First-principles data

Q: What does HISS give for monoclinic Li3BrICl (space group Cc, no. 9) (remark: doubtful: it includes the strain energy of another functional's geometry)?
A: The energy of mixing from Li3BrI2 and Li3BrCl2 in the Imm2 structure is 8.467 meV/atom.

Q: What does r²SCAN+D3(BJ) give for rhombohedral LaHBrI (space group R3m, no. 160) (under 2 GPa pressure)?
A: The lowest optical phonon at the zone centre (negative if imaginary) is 87.91 cm⁻¹.

Task: estimate the PBEsol result for NbSn2 (space group I4/mmm).
Answer: resistivity from phonons at 300 K (in the basal plane) 12.61 μΩ cm, resistivity from phonons at 300 K (along c) 18.84 μΩ cm, electron-phonon coupling constant λ 0.211 and electrons' mean free path at 300 K 12.29 nm

Q: What does HSE06 give for tetragonal ordered Ti0.5Zr0.5SnBi (space group P4mm, no. 99)?
A: The volume is 23.7 Å³ per atom.

Q: What does rigid-ion Morse (force field) give for rhombohedral ordered Sr0.5Ca0.5O (space group R-3m, no. 166) (remark: without LO-TO splitting)?
A: The top optical phonon is 509 cm⁻¹.

Q: What does r2SCAN give for Ca5SSe4 (space group Immm)?
A: The volume is 25.6 Å³ per atom.

Q: What does PBEsol give for cubic InPdRhY (space group F-43m, no. 216) (remark: without LO-TO splitting)?
A: The top optical phonon is 182 cm⁻¹.

Task: estimate the r2SCAN result for WC-type ZrTe ((10-10) plane strained biaxially by +1.6%).
Answer: density of states within about 0.2 eV of the Fermi level 0.135 states/eV per atom, energy relative to the unstrained cell 6.582 meV/atom and mean in-plane stress, positive in tension 2.774 GPa

Q: What does PBEsol give for Pb4SeS2Te (space group Cmmm) (remark: doubtful: the cell and its end members may not have kept one structure)?
A: The energy of mixing from Pb4Se3Te and Pb4S3Te in the Cmmm structure is 19.79 meV/atom.

Q: What does HSE06 give for tetragonal Ti2LaSrO6 (space group I-42m, no. 121)?
A: The density of states within about 0.2 eV of the Fermi level is 0.235 states/eV per atom.

Q: What does BLYP give for rhombohedral IrKSe2 (space group R-3m, no. 166) (remark: without LO-TO splitting)?
A: The top optical phonon is 198 cm⁻¹.

Task: estimate the HSE06 result for rhombohedral BiSc2Se (space group R-3m, no. 166) (remark: without LO-TO splitting).
Answer: top optical phonon 229 cm⁻¹

Q: What does HSE06 give for tetragonal SrGeSSe (space group P4/mmm, no. 123)?
A: The calculated band gap is 1.11 eV.

Q: What does SG4 give for trigonal AlIn2NAs2 (space group P3m1, no. 156)?
A: The volume is 21.8 Å³ per atom.

Task: estimate the PBEsol result for monoclinic Mg2PbSnSeTe3 (space group Pm, no. 6).
Answer: bulk modulus 35 GPa

Task: estimate the PBEsol+SOC result for TaRu2Pt (space group I-4m2).
Answer: density of states within about 0.2 eV of the Fermi level 0.678 states/eV per atom